Computed values

We ran GFN1-xTB (tight binding) on W4Se7Te (P3m1) (+3% biaxial strain in the (0001) plane, other dimensions held) (remark: doubtful) and found that its effective mass of electrons is 0.73 m_e.

When a sheet of In5GaSe6 (+1.5% biaxial strain in its plane) is calculated with PBEsol (remark: doubtful), the ionization potential is 5.89 eV.

When Ti$_2$GeO$_6$ (#5) is calculated with PBE, the compression modulus is 13 GPa.

When Na$_3$LiBr$_4$ (#215) is calculated with vdW-DF, the compression modulus is 15 GPa.

We ran AM05 on Sc$_2$O$_2$Se (#139) and found that its cell volume per atom is 14.5 Å³ per atom.

We ran PET-OMat-S (machine-learned potential) on CuBiTe2 (R3m) (remark: without LO-TO splitting) and found that its highest phonon wavenumber at q = 0 (without LO–TO splitting) is 170 cm⁻¹.

We ran PBE on WMoAl$_{10}$ (#149) (+2% uniaxial strain along [11-20], other dimensions held) and found that its N(E) within ~0.4 eV of E$_F$ is 0.197 states/eV per atom.

We ran r2SCAN on FeRhAl2 (Fm-3m) and found that its cell volume per atom is 12.4 Å³ per atom.

When Sc$_2$TiO$_5$ (#36) is calculated with PBEsol, the cell volume per atom is 12.3 Å³ per atom.

When GaBi (#221) is calculated with PBE, the N(E) within ~0.2 eV of E$_F$ is 0.560 states/eV per atom.

We ran LDA (VWN) on Ru$_2$PtAg (#156) (at 8 GPa) and found that its computed band gap E$_g$ is 0.00 eV.

When rutile-type IrO$_2$ is calculated with r2SCAN, the N(E) within ~0.2 eV of E$_F$ is 0.491 states/eV per atom.

We ran PBE+D3(BJ) on W2SSe3 (C2/m) and found that its computed band gap E$_g$ is 0.80 eV.

When Cr$_2$O$_3$ (#167) is calculated with WC, the computed band gap E$_g$ is 0.60 eV. Experimentally, it has a band gap of 3.4 eV.

We ran PBEsol on FeCoPt$_2$ (#119) (on the lattice of FeCoNi2) and found that its N(E) within ~0.2 eV of E$_F$ is 1.162 states/eV per atom, its average electron speed at the Fermi level is 2.736 10⁵ m/s, its spin polarization near the Fermi level is 6.05 % and its highest spin magnetic moment among all atomic sites is 2.294 μ_B.

When NiAs-type MoN (P63/mmc) (+1% uniaxial strain along [1-100]) is calculated with PBE, the strain averaged over the two transverse directions is -0.244 %.